Crystal; Space group; System; Method; Remark; Average lattice thermal conductivity at 300 K from the Boltzmann transport equation with r2SCAN+U [W/(m·K)]; Lowest directional κ_L at 300 K (r²SCAN+U) [W/(m·K)]; Lattice thermal conductivity anisotropy κ_max/κ_min at 300 K (r2SCAN+U)
In3VO6; Ia-3; temperature: 300; Boltzmann equation in r2SCAN+U; without scattering by spins; 2.06; 2.06; 1